* (0001)-oriented wurtzite Al₀.₈₆B₀.₁₄N between shorted (111)-oriented iridium electrodes, monodomain ferroelectric 8 cation layers thick, fcc Ir strained to be commensurate with it, less abundant cation ordered into zigzag chains, sharp interfaces: r2SCAN+rVV10 (remark: not checked against measurements) lower principal epitaxial strain of the electrode on the film (tensile positive) -1.8 %, first principal strain ε1 of the electrode lattice-matched to the film (tension positive) -1.5 %